cubic Ni3S4V (P-43m), (110) surface plane, alternative termination, non-spin-polarized by PBE -> surface energy 0.6 J/m2
monoclinic CsPd3Sb3Sr (C2/m), (001) surface plane by r²SCAN+rVV10 -> surface energy 0.2 J/m2
Li2BaI4 (I422), (001) surface by r²SCAN+rVV10 -> surface energy 0.2 J/m2
rhombohedral Ce4Li2N4Se3 (R-3m), (0001) surface plane by r²SCAN+rVV10 -> surface energy 0.5 J/m2